Simulation summary

A Ge interstitial defect (Ge_i) in cubic TiC (titanium monocarbide) (Fm-3m) was studied in r2SCAN meta-GGA (remark: not checked against measurements; it pushes an atom of C off its site), where its dissolution energy of Ge, referenced to bulk Ge equals 6.32 eV.
Within r2SCAN meta-GGA, O trapped at a vacancy of Hf in HfB2 (P6/mmm) (O next to 1 B, including the vacancy's formation, O taken from O2 gas, removed Hf referred to the pure element) (remark: not checked against measurements) is found to have a solution energy without ZPE correction of 4.79 eV and a heat of solution with zero-point correction of 4.84 eV.
Within RPBE on r²SCAN geometries, Mn on Al's site in Ni2Al3 (P-3m1) (the lowest of the inequivalent sites, rich limits set by the pure elements or spontaneous vacancies, ignoring other compounds) (remark: not checked against measurements) is found to have a solution energy of Mn under Ni-rich conditions, relative to bulk Mn of 0.23 eV and a solution energy of Mn under Al-rich conditions, relative to bulk Mn of 1.22 eV.
Bi substituting for Hf (Bi_Hf) in cubic HfN (hafnium mononitride) (Fm-3m) was studied in PBEsol on r²SCAN geometries (remark: not checked against measurements), where its solution energy of Bi relative to bulk Bi and bulk Hf equals 7.70 eV.
Within HSE06 on r²SCAN geometries, interstitial Ir in amorphous GeSe (q = +3, EF = Eg/2 above the VBM, average of the lowest-energy sites of all cells) (remark: not checked against measurements; a learned potential made the glass) is found to have a solution energy with a gas-phase Ir atom as reference of -6.65 eV.
Within RPBE on r²SCAN geometries, interstitial Ag in amorphous Mo2C (geometry-optimized from the largest cavities, site average) (remark: not checked against measurements; a learned potential made the glass) is found to have an E_sol (ref. bulk Ag) of 2.57 eV.
interstitial Ni in amorphous Ta3N5 (q = +1, EF = Eg/2 above the VBM, average of the lowest-energy sites of all cells) was studied in DD-PBE0 on r²SCAN geometries (remark: not checked against measurements; a learned potential made the glass), where its solution energy with a gas-phase Ni atom as reference equals -4.48 eV.
One H2 molecule in MgAl2O4 (amorphous) (energetically preferred site in one glass model, centered 2.65 Å from the nearest atom of the unperturbed network, closest approach H–O at 2.46 Å) was studied in rev-vdW-DF2 on r²SCAN+rVV10 geometries (remark: not checked against measurements; a learned potential made the glass), where its solution energy (relative to the free gas, negative if bound) equals 0.01 eV.
Within r²SCAN+rVV10 on r²SCAN geometries, an extra Ni atom in amorphous Al2SiO5 (charge +3, Fermi level at mid-gap, mean over cells' lowest sites) (remark: not checked against measurements; a learned potential made the glass) is found to have an E_sol (ref. bulk Ni) of 5.04 eV and a solution energy with a gas-phase Ni atom as reference of 0.19 eV.
an extra Ru atom in hydrogenated amorphous silicon carbonitride (SiCN:H) with 21% H (charge -1, Fermi level at mid-gap, mean over cells' lowest sites) was studied in r²SCAN+rVV10 on r²SCAN geometries (remark: not checked against measurements; the glass is a bond-switching model; the guest binds to a flaw of the glass in some cells; the glass settled further in some cells), where its E_sol (ref. bulk Ru) equals 0.17 eV.
B bound to the Mo vacancy in tetragonal MoSi2 (moly disilicide) (I4/mmm) (B coordination: 4 Si + 3 Mo, vacancy E_f included, reference states: α-B (rhombohedral) and pure Mo) was studied in PBEsol on rescaled r²SCAN geometries (remark: not checked against measurements; vacancy energies converge slowly with the cell's size in this crystal), where its solution energy without ZPE correction equals 5.32 eV.
Within PBEsol on r²SCAN geometries, Pd substituting for Ni (Pd_Ni) in cubic Ni3Si (trinickel silicide) (Pm-3m) (rich limits from the elemental reference phases or the onset of spontaneous vacancy formation, neglecting secondary compound phases) (remark: not checked against measurements) is found to have a solution energy of Pd under Ni-rich conditions, relative to bulk Pd of 0.43 eV and a solution energy of Pd under Si-rich conditions, relative to bulk Pd of -0.27 eV.
Nb on Al's site in RuAl (Pm-3m) was studied in RPBE on r²SCAN geometries (remark: not checked against measurements), where its solution energy of Nb relative to bulk Nb and bulk Al equals -0.15 eV.
Within r²SCAN+rVV10 on r²SCAN geometries, a single Sb impurity in phosphosilicate glass at 1 P : 8 Si (q = +2, EF = Eg/2 above the VBM, average of the lowest-energy sites of all cells) (remark: not checked against measurements; the glass is a bond-switching model) is found to have an E_sol (ref. bulk Sb) of 3.69 eV and a solution energy with a gas-phase Sb atom as reference of 0.90 eV.
Within r2SCAN meta-GGA, interstitial V in MoC (P-6m2) (remark: not checked against measurements) is found to have a dissolution energy of V, referenced to bulk V of 6.47 eV.
Within PBEsol on r²SCAN geometries, Sb substituting for W (Sb_W) in trigonal W2C (tungsten semicarbide) (P-31m) (remark: not checked against measurements) is found to have a solution energy of Sb relative to bulk Sb and bulk W of 4.33 eV.
Within RPBE on r²SCAN geometries, Pd on Al's site in AuAl2 (Fm-3m) (rich limits set by the pure elements or spontaneous vacancies, ignoring other compounds) (remark: not checked against measurements) is found to have a solution energy of Pd under Au-rich conditions, relative to bulk Pd of -0.34 eV and a solution energy of Pd under Al-rich conditions, relative to bulk Pd of 0.29 eV.
Rh substituting for vanadium (Rh_V) in hexagonal V2AlC (vanadium aluminium carbide) (P6_3/mmc) was studied in PBEsol on r²SCAN geometries (remark: not checked against measurements), where its solution energy of Rh relative to bulk Rh and bulk V equals 1.31 eV.
Within r2SCAN meta-GGA, Nb substituting for Rh (Nb_Rh) in orthorhombic RhSi (rhodium monosilicide) (Pnma) (remark: not checked against measurements; may not be converged with the cell's size) is found to have a solution energy of Nb relative to bulk Nb and bulk Rh of 1.95 eV.
Ca substituting for Si (Ca_Si) in orthorhombic TiSi (titanium monosilicide) (Pnma) was studied in optB86b-vdW on r²SCAN geometries (remark: not checked against measurements), where its solution energy of Ca relative to bulk Ca and bulk Si equals 4.76 eV.
Within PBEsol on r²SCAN geometries, interstitial Co in amorphous Sc2O3 (q = +3, EF = Eg/2 above the VBM, average of the lowest-energy sites of all cells) (remark: not checked against measurements; a learned potential made the glass) is found to have an E_sol (ref. bulk Co) of 1.98 eV and a solution energy with a gas-phase Co atom as reference of -3.84 eV.
B bound to the Mo vacancy in hexagonal MoP (molybdenum monophosphide) (P-6m2) (B coordination: 3 P + 3 Mo, vacancy E_f included, reference states: α-B (rhombohedral) and pure Mo) was studied in RPBE on rescaled r²SCAN geometries (remark: not checked against measurements), where its solution energy without ZPE correction equals 3.69 eV.
Within RPBE on r²SCAN geometries, Al substituting for Si (Al_Si) in orthorhombic TiSi2 (titanium disilicide) (Cmcm) (lowest-energy inequivalent site, rich limits bounded by the elemental phases or spontaneous vacancy formation, competing compounds not considered) (remark: not checked against measurements) is found to have a solution energy of Al under Ti-rich conditions, relative to bulk Al of -0.78 eV and a solution energy of Al under Si-rich conditions, relative to bulk Al of -0.09 eV.
interstitial Ge in amorphous Ru37Ta37N26 (geometry-optimized from the largest cavities, site average) was studied in RPBE on r²SCAN geometries (remark: not checked against measurements; a learned potential made the glass), where its E_sol (ref. bulk Ge) equals 1.11 eV.
Zn substituting for Al (Zn_Al) in cubic IrAl (Pm-3m) was studied in PBEsol on r²SCAN geometries (remark: not checked against measurements), where its solution energy of Zn relative to bulk Zn and bulk Al equals 0.87 eV.
Ge substituting for Nb (Ge_Nb) in hexagonal NbN (niobium mononitride) (P-6m2) (rich limits from the elemental reference phases or the onset of spontaneous vacancy formation, neglecting secondary compound phases) was studied in r2SCAN meta-GGA (remark: not checked against measurements), where its solution energy of Ge under Nb-rich conditions, relative to bulk Ge equals 4.96 eV and its solution energy of Ge under N-rich conditions, relative to bulk Ge equals 2.31 eV.
interstitial Ta in amorphous Ru70Ta30 (geometry-optimized from the largest cavities, site average) was studied in r2SCAN meta-GGA (remark: not checked against measurements; a learned potential made the glass), where its E_sol (ref. bulk Ta) equals -0.34 eV.
La substituting for Os (La_Os) in cubic OsAl (Pm-3m) was studied in RPBE on r²SCAN geometries (remark: not checked against measurements), where its solution energy of La relative to bulk La and bulk Os equals 2.83 eV.
calcium interstitial in amorphous hydrogenated silicon, 10 at.% hydrogen (q = +1, EF = Eg/2 above the VBM, average of the lowest-energy sites of all cells) was studied in DD-PBE0 on r²SCAN geometries (remark: not checked against measurements; a learned potential made the glass; the glass settled further in some cells; charge or spin leaves the guest in some cells), where its solution energy with a gas-phase Ca atom as reference equals -2.92 eV.
Sn substituting for Zr (Sn_Zr) in hexagonal ZrB2 (zirconium boride) (P6/mmm) was studied in RPBE on r²SCAN geometries (remark: not checked against measurements; may not be converged with the cell's size), where its solution energy of Sn relative to bulk Sn and bulk Zr equals 6.41 eV.
In on N's site in TiAlN2 (I41/amd) (an ordered alloy) was studied in optB86b-vdW on r²SCAN geometries (remark: not checked against measurements), where its solution energy of In relative to bulk In and N2 equals 13.49 eV.
interstitial Sb in amorphous Ti38B25N37 (geometry-optimized from the largest cavities, site average) was studied in RPBE on r²SCAN geometries (remark: not checked against measurements; a learned potential made the glass), where its E_sol (ref. bulk Sb) equals 2.26 eV.